Calculated properties

Calculations on an S atom substituting the N of an N dangling bond with two Si back-bonds near the interface of Si3N4 with Si(001) (within non-crystalline Si3N4, 0.4 Å from interface no. 1) with DFT-r2SCAN (remark: one site in one model; the defect moves or rebonds away from this site; its depth differs with its charge; not checked against measurements) yield a passivation reaction energy (negative if exothermic) exchanging atoms with orthorhombic S8 and N2 molecules (Fermi level at mid-gap of Si) of 0.86 eV.